Na2ZnHfSeS3 (space group Cm) by r2SCAN meta-GGA -> Hf-site bond length averaged over the 4 nearest neighbours 2.429 Å
CaZrHf2O7 (space group C2) by r2SCAN meta-GGA -> Hf-site bond length averaged over the 4 nearest neighbours 1.975 Å